crystal & symmetry & case & method & average volume per atom [Å^3/atom] \\
\hline
SnReS$_4$ & No. 160 & - & vdW-DF3-opt1 & 19.7 \\
CdLa3O & Pm-3m & +1% uniaxial strain along [110] & r2SCAN & 26.4 \\
Hf$_2$MoN$_3$ & No. 71 & - & PET-OMAD-S (machine-learned potential) & 10.9 \\
YSc$_2$AlN$_4$ & No. 166 & - & PBEsol & 11.2 \\
Cu$_2$ZnSnS$_2$Te$_2$ & No. 42 & - & PBEsol & 23.4 \\
InGa$_3$N$_4$ & No. 156 & - & r2SCAN & 12.4 \\
Sc$_2$PdAg & No. 71 & - & PBEsol & 18.3 \\
SnSi$_3$ & No. 160 & -1.6% biaxial strain in the (0001) plane & PBEsol & 22.7 \\